{"formula": "amorphous SiO2 with 4.1 OH per nm²", "case": "reaction RuCpEt(CO)2 → Ru(C5H5)Et(CO)* + CO (RuCpEt(CO)2 = dicarbonyl(cyclopentadienyl)(ethyl)ruthenium) at a full inhibitor layer of (dimethylamino)trimethylsilane (bound by SiMe3(NMe2) + H* → SiC3H9* + C2H7N; 2.8 per nm²), less one molecule per cell,, 1.45 nm² cell", "xc": "r2SCAN+rVV10", "remark": "not checked against measurements; one patch of a glass that a learned potential made; the slab has a lower form", "ΔE‡ relative to the separated reactants [eV]": 1.70, "ΔE‡ (from the adsorbed state) [eV]": 2.40, "TS energy on the inhibited surface relative to that on the uninhibited surface, each at its best site [eV]": 0.36, "reaction energy from the separated reactants to the adsorbed products [eV]": 1.45, "overall reaction energy, separated reactants to separated products [eV]": 1.68}